Calculated properties

PBEsol predicts that tetragonal Ba4HfSnPb2O12 (I4/mmm) has a me* of 0.21 m_0. rev-vdW-DF2 gives a sheet of Sn3Ge5S3Se5 (Pm) (2 layers) a me* of 0.25 m_0.